Q: What does HSE06 give for Tl$_3$Nd$_2$DySe$_6$ in C2/m, monoclinic (remark: 4f levels left out)?
A: The calculated band gap E$_g$ is 1.66 eV.

Q: What does r²SCAN give for SrCuScSeS2 in Cmcm?
A: The electric field gradient V$_{zz}$ at Se is -4.36 ×10²¹ V/m², the EFG asymmetry parameter η at the Se site is 0.15, the electric field gradient V$_{zz}$ at S is 3.08 ×10²¹ V/m², the EFG asymmetry parameter η at the S site is 0.50, the S NQCC (absolute value) is 5.18 MHz and the frequency of the uppermost S NQR line is 2.69 MHz.

Q: What does r²SCAN give for Mg3ZrIr4 in P4/mmm?
A: The mean Bader charge on magnesium atoms is 1.62 e, the mean Bader charge on zirconium atoms is 1.77 e and the mean Bader charge on iridium atoms is -1.66 e.

Task: estimate the r²SCAN + SOC result for Cd$_2$GeP$_4$ in Pnma, orthorhombic.
Answer: energy separation of the spin-split valence bands 0.00 meV, α (VB spin splitting) 0.00 eV Å, spin splitting Δ$_{CB}$ 0.00 meV and CB spin-splitting coefficient α 0.00 eV Å

Task: estimate the HSE06 result for Rb$_3$CuTe$_2$ in R$\bar{3}$c, rhombohedral.
Answer: calculated band gap E$_g$ 2.80 eV

Q: What does r²SCAN give for Mn$_2$TaSi in Fm$\bar{3}$m, cubic?
A: The spectral reflectance R(λ) at 450 nm is 57 %, the spectral reflectance R(λ) at 550 nm is 55 %, the spectral reflectance R(λ) at 633 nm is 51 % and the spectral reflectance R(λ) at 650 nm is 51 %.

Q: What does r²SCAN give for NaEu$_3$Ti$_4$O$_{12}$ in Pm, monoclinic?
A: The electric field gradient V$_{zz}$ at Na is -0.91 ×10²¹ V/m², the EFG asymmetry parameter η at the Na site is 0.53, the Na NQCC (absolute value) is 2.29 MHz and the frequency of the uppermost Na NQR line is 1.20 MHz.

Q: What does HSE06 give for Ca$_2$MgPoO$_6$ in P2$_1$/c, monoclinic?
A: The calculated band gap E$_g$ is 3.29 eV.

Q: What does r²SCAN give for AgBi$_2$ScS$_5$ in Cmc2$_1$, orthorhombic?
A: The calculated E$_g$^dir (with SOC) is 0.76 eV.

Q: What does r²SCAN give for RhGe in P2$_1$/c, monoclinic?
A: The C$_{abs}$/V of a small sphere in water (400–700 nm) is 11 μm²/μm³ and the C$_{abs}$/V of a small sphere in water (700–1350 nm) is 3.7 μm²/μm³.

Q: What does r²SCAN shifted to the HSE06 gap give for Li$_4$WO$_5$ in P$\bar{1}$, triclinic?
A: The static refractive index n(0) is 2.00, the electronic dielectric constant is 4.00, the refractive index n (λ = 589 nm) is 2.05, the long-wavelength Δn is 0.084, the refractive-index anisotropy at 589 nm is 0.097 and the V$_d$ is 29.

Task: estimate the r²SCAN result for Ca6Zn5Ga in Cmmm.
Answer: wavelength of the reflectance dip 610 nm and reflectivity at the dip wavelength 48 %

Task: estimate the r²SCAN+rVV10 result for ordered Sr$_{2.5}$Ca$_{0.5}$As$_2$ in Immm, orthorhombic.
Answer: imaginary part of the interband dielectric function at 0.5 eV 0.61, imaginary part of the interband dielectric function at 0.75 eV 0.66, imaginary part of the interband dielectric function at 1 eV 0.73, imaginary part of the interband dielectric function at 1.25 eV 1.1, imaginary part of the interband dielectric function at 1.5 eV 2.0 and imaginary part of the interband dielectric function at 2 eV 2.7

Q: What does r²SCAN+rVV10 give for BiCdO2F in P21/m?
A: The atomic volume is 15.8 Å³ per atom.

Q: What does r²SCAN+rVV10 give for Li$_3$LaI$_6$ in C2, monoclinic?
A: The n(La 5d) per atom summed over filled states is 1.8, the n(La 4f) per atom summed over filled states is 0.2, the barycentre of the filled part of the La 4f band referenced to the valence band edge E$_v$ is -0.74 eV, the n(I 5p) per atom summed over filled states is 5.5 and the barycentre of the filled part of the I 5p band referenced to the valence band edge E$_v$ is -1.23 eV.

Task: estimate the r²SCAN result for GaNbO4 in C2/m.
Answer: m$_e$*[010] 0.75 m_0 and electron effective mass at 33° from c* 3.4 m_0